- LuHBrI (space group P3m1): optPBE-vdW (remark: doubtful: it includes the strain energy of another functional's geometry) total energy with respect to the P-3m1 configuration with 10% unlike-atom pairs 0.003 meV/atom